{"formula": "amorphous Hf2Si2O5N2", "case": "reaction Hf-O + HBr → Hf-Br + H-O of one molecule with one Hf-O bond, at one 2.02 Å bond picked for a low transition state, with the attacked Hf bonded to 3 O and 2 N, and the leaving O to 1 Si and 1 Hf at an angle of 104° to the bond, in the product", "xc": "r2SCAN+rVV10", "remark": "a learned potential made the glass; the attacked bond doesn't fully break", "Bader atomic charge Q of the attacked hafnium centre [e]": 2.51, "q_Bader(leaving O) [e]": -1.49, "Bader charge of the molecule-derived Br [e]": -0.66, "Bader charge q(H) of the transferred atom [e]": 0.66}